{"compound": "Al1 N1", "space_group": "P6₃mc, #186", "system": "ordered alloy with B substituting for 1 of 2 Al atoms, wurtzite, charge-neutral AlBN₂ supercell, space group P3m1, B occupying entire (0001) planes, uniaxial tension along [0001], other stress components relaxed", "method": "r2SCAN", "remark": "on a k-mesh that may miss the band edges", "computed band gap at 12.5% tensile strain (highest occupied to lowest unoccupied level, zero if the solute adds carriers) [eV]": 3.30, "computed band gap at 15% tensile strain (highest occupied to lowest unoccupied level, zero if the solute adds carriers) [eV]": 2.79, "computed band gap at 16.2% tensile strain (highest occupied to lowest unoccupied level, zero if the solute adds carriers) [eV]": 2.57, "computed band gap at 17.5% tensile strain (highest occupied to lowest unoccupied level, zero if the solute adds carriers) [eV]": 2.38}
{"compound": "V-substituted orthorhombic Pca2_1 ZrO₂ (V on 12.5% of cation sites) compensated by vacancies on 3.12% of cation sites", "system": "fully relaxed (zero stress), one Zr₂₇V₄O₆₄ SQS realization, single ferroelectric domain, Voigt axes 1 ∥ long lattice vector and 3 ∥ P counted from fluorite", "method": "PBEsol", "remark": "not checked against measurements", "elastic stiffness constant C44 [GPa]": 62, "elastic stiffness constant C55 [GPa]": 46, "elastic stiffness constant C66 [GPa]": 75}
{"compound": "gaseous Rh(Me-amd)(CO)2", "system": "name: dicarbonyl(N,N'-dimethylacetamidinato)rhodium", "method": "PBE0-D3(BJ)//ωB97X-D3(BJ)", "remark": "not checked against measurements", "IP_vert [eV]": 7.52, "adiabatic ionization energy (AIE) [eV]": 7.11, "EA (adiabatic) [eV]": 0.39, "vertical detachment energy of the anion [eV]": 1.38}
{"compound": "a-TiO₂ slab with 4.1 surface OH per nm²", "system": "reaction C4H10O3P* + H2O → BuPO3H2 + OH* at a full inhibitor layer of butylphosphonic acid (bound by BuPO3H2 + OH* → PC4H10O3* + H2O; 3.4 per nm²), lateral cell area 1.46 nm², under 10 Pa of gas", "method": "transition-state theory on HSE06-D3(BJ)//r2SCAN+rVV10", "remark": "r2SCAN+rVV10 missed its lab check on layers' densities and losses; an unconfirmed saddle; one patch of a glass that a learned potential made; the loss may only thin the layer; the products lie above the transition state; the saddle covers only an earlier part of the step; the saddle covers only part of the step; the top comes before the co-reactant splits; with estimated vibrations", "common logarithm of the net per-site reaction rate in s⁻¹ at 150 °C, competition from other reactions ignored": -13.3, "common logarithm of the net per-site reaction rate in s⁻¹ at 250 °C, competition from other reactions ignored": -10.4, "common logarithm of the net per-site reaction rate in s⁻¹ at 350 °C, competition from other reactions ignored": -8.4, "common logarithm of the net per-site reaction rate in s⁻¹ at 450 °C, competition from other reactions ignored": -7.0}
{"compound": "cubic Al1 Ni1", "space_group": "Pm-3m, #221", "system": "Ge-on-Ni substitution (GeNi)", "method": "r2SCAN", "Bader charge on Ge [e]": -1.63, "magnetic moment on the Ge atom [Bohr magnetons]": 0.0, "V_rel [Å^3]": 7.5, "minimum Ge-Al distance [Å]": 2.59, "minimum Ge-Ni distance [Å]": 2.85}
{"compound": "interstitially incorporated H close to where an amorphous HfO₂ film meets a single layer of MoS₂", "system": "z = 5.4 Å into a-HfO₂ (z = 0 at interface 2), nearest bonded atoms 1 O at q = +1 and 3 Hf at q = -1", "method": "HSE06+D3(BJ)", "remark": "one site in one model; shallow levels aren't counted", "most stable charge state from VBM to CBM of ML MoS₂ [e]": 1}
{"compound": "the gas-phase dissociative ionization e⁻ + BBrI → BBr⁺ + I + 2 e⁻", "method": "ωB97M-V//ωB97X-D3(BJ)", "remark": "not checked against measurements", "0 K thermochemical limit for the reaction [eV]": 11.49}
{"compound": "decomposition of H₂O* to OH* + H* on the (0001) surface of ruthenium precovered with ethylbenzene at 1.3 molecules per square nanometer", "system": "1.59 nm² cell, PhEt: ethylbenzene", "method": "RPBE//rev-vdW-DF2", "E_a from the adsorbed reactant [eV]": 0.68, "reverse activation barrier from the separately adsorbed products [eV]": 0.99}